DFT results

At the DD-r2SCANH with spin-orbit coupling level, K4SnSb2F14 in P-1 shows an E$_{g}$^dir − E$_{g}$ (DD-r2SCANH) of 0.00 eV.

At the r2SCAN+rVV10 level, Sr$_{3}$CaSiI$_{4}$ in C2/m, #12 shows a V/N of 39.8 Å³/atom.

According to r2SCAN+U, K$_{2}$Fe$_{4}$O$_{7}$ in P-31m, #162 has a density of 4.26 g/cm3 and an energy relative to competing phases of -8 meV/atom.

At the r²SCAN level, ScFe$_{2}$Si$_{2}$ in I4/mmm, #139 shows a largest local moment of 2.50 μB, a magnetization of 0.79 T, an abs((N_↑ − N_↓)/(N_↑ + N_↓)) at E$_{F}$ of 7 % and a magnetic energy difference ΔE = E$_{other}$ − E$_{FM}$ (lowest-energy other order) of 23 meV per magnetic atom.

At the r²SCAN level, La$_{2}$Ni$_{3}$Si$_{5}$ in Ibam, #72 shows a density of 6.06 g/cm3, an energy relative to competing phases of -5 meV/atom, a cohesive energy (E$_{coh}$) of 5.28 eV per atom and an electronic density of states at the Fermi level N(E$_{F}$) of 0.30 per eV per atom.

At the r²SCAN level, GdReN$_{3}$ in P6$_{3}$/mmc, #194 shows a net spin moment of 0.00 μ_B/atom.

At the r2SCAN+rVV10 level, SbAsS$_{3}$ in P2$_{1}$/c, #14 (remark: the crystal is unstable) shows an energy liberated on incorporation of O$_{2}$ of 4.02 eV per molecule.

At the r²SCAN level, LuYNi$_{2}$Sn in Pmmn, #59 shows a net spin moment of 0.00 μ_B/atom.